Calculated properties

LaSbTe in P4/nmm by r2SCAN+rVV10 (remark: has imaginary modes) -> minimum phonon frequency (negative if imaginary) -68 cm⁻¹
B1 TlCl by r2SCAN+rVV10 (remark: has imaginary modes) -> minimum phonon frequency (negative if imaginary) -29 cm⁻¹, highest phonon frequency ω_max 168 cm⁻¹, highest long-wavelength LO phonon frequency ωLO 168 cm⁻¹; vs lab value: TlCl (Pm-3m): zone-centre LO phonon 158 cm⁻¹ (infrared reflectivity oscillator fit)
strontium platinum hafnium oxide Sr₂PtHfO₆ in C2/m by r2SCAN meta-GGA (remark: has imaginary modes) -> minimum phonon frequency (negative if imaginary) -54 cm⁻¹, highest phonon frequency ω_max 836 cm⁻¹
YAg2BiS4 in P2/m by r2SCAN meta-GGA (remark: has imaginary modes) -> minimum phonon frequency (negative if imaginary) -19 cm⁻¹, highest phonon frequency ω_max 283 cm⁻¹
MgCrTiS4 in Imma by r2SCAN meta-GGA (remark: has imaginary modes) -> minimum phonon frequency (negative if imaginary) -216 cm⁻¹
Ge₂VO₆ in C2/c by r2SCAN+U (remark: has imaginary modes) -> minimum phonon frequency (negative if imaginary) -51 cm⁻¹, highest phonon frequency ω_max 992 cm⁻¹, highest long-wavelength LO phonon frequency ωLO 991 cm⁻¹
SrYSi₄N₇ in P6₃mc by r2SCAN meta-GGA (remark: has imaginary modes) -> minimum phonon frequency (negative if imaginary) -56 cm⁻¹, highest phonon frequency ω_max 1074 cm⁻¹, highest long-wavelength LO phonon frequency ωLO 1074 cm⁻¹
calcium hafnium fluoride CaHfF₆ in Cmme by r2SCAN meta-GGA (remark: has imaginary modes) -> minimum phonon frequency (negative if imaginary) -36 cm⁻¹, highest phonon frequency ω_max 616 cm⁻¹, highest long-wavelength LO phonon frequency ωLO 616 cm⁻¹
magnesium gold gallium selenide Mg₂AuGaSe₄ in I4̄2m by r2SCAN+rVV10 (remark: has imaginary modes) -> minimum phonon frequency (negative if imaginary) -14 cm⁻¹, highest phonon frequency ω_max 327 cm⁻¹, highest long-wavelength LO phonon frequency ωLO 327 cm⁻¹
Ba5Gd8Co4O21 in I4/m by r2SCAN+U (remark: has imaginary modes) -> minimum phonon frequency (negative if imaginary) -95 cm⁻¹, highest phonon frequency ω_max 599 cm⁻¹, highest long-wavelength LO phonon frequency ωLO 588 cm⁻¹
Ge4As2Te7 in R-3m by r2SCAN+rVV10 (remark: has imaginary modes) -> minimum phonon frequency (negative if imaginary) -86 cm⁻¹
CuCoP2O7 in P1 by r2SCAN+U (remark: has imaginary modes) -> minimum phonon frequency (negative if imaginary) -51 cm⁻¹, highest phonon frequency ω_max 1210 cm⁻¹, highest long-wavelength LO phonon frequency ωLO 1210 cm⁻¹
strontium copper iridium oxide SrCuIrO₅ in C2/c by r2SCAN meta-GGA (remark: has imaginary modes) -> minimum phonon frequency (negative if imaginary) -50 cm⁻¹
Mg14FeCrO16 in Pmmm by r2SCAN+U (remark: has imaginary modes) -> minimum phonon frequency (negative if imaginary) -183 cm⁻¹, highest phonon frequency ω_max 698 cm⁻¹, highest long-wavelength LO phonon frequency ωLO 698 cm⁻¹
La₉Ru₄In₅ intermetallic in I4/mmm by r2SCAN meta-GGA (remark: has imaginary modes) -> minimum phonon frequency (negative if imaginary) -18 cm⁻¹, highest phonon frequency ω_max 180 cm⁻¹
InCr5Se8 in Cm by r2SCAN meta-GGA (remark: has imaginary modes) -> minimum phonon frequency (negative if imaginary) -24 cm⁻¹
yttrium indium vanadium oxide YInV₂O₈ in I4̄m2 by r2SCAN meta-GGA (remark: has imaginary modes) -> minimum phonon frequency (negative if imaginary) -40 cm⁻¹, highest phonon frequency ω_max 969 cm⁻¹, highest long-wavelength LO phonon frequency ωLO 967 cm⁻¹
indium telluride In₂Te₃ in Cm by r2SCAN+rVV10 (remark: has imaginary modes) -> minimum phonon frequency (negative if imaginary) -7 cm⁻¹, highest phonon frequency ω_max 193 cm⁻¹, highest long-wavelength LO phonon frequency ωLO 193 cm⁻¹
strontium silver fluoride SrAg₄F₁₂ in Im3̄m by r2SCAN meta-GGA (remark: has imaginary modes) -> minimum phonon frequency (negative if imaginary) -125 cm⁻¹
Cr4WF12 in I4/mmm by r2SCAN+U (remark: has imaginary modes) -> minimum phonon frequency (negative if imaginary) -218 cm⁻¹, highest phonon frequency ω_max 650 cm⁻¹, highest long-wavelength LO phonon frequency ωLO 650 cm⁻¹
TaNb(PO₄)₃ in R3c by r2SCAN meta-GGA (remark: has imaginary modes) -> minimum phonon frequency (negative if imaginary) -262 cm⁻¹, highest phonon frequency ω_max 1235 cm⁻¹
Hg2ZnO3 in Cmc21 by r2SCAN meta-GGA (remark: has imaginary modes) -> minimum phonon frequency (negative if imaginary) -12 cm⁻¹
barium hafnium titanium oxide Ba₄HfTi₃O₁₂ in I4mm by r2SCAN meta-GGA (remark: has imaginary modes) -> minimum phonon frequency (negative if imaginary) -229 cm⁻¹, highest phonon frequency ω_max 795 cm⁻¹
CuZn2Ta2O8 in C2/c by r2SCAN meta-GGA (remark: has imaginary modes) -> minimum phonon frequency (negative if imaginary) -22 cm⁻¹, highest phonon frequency ω_max 845 cm⁻¹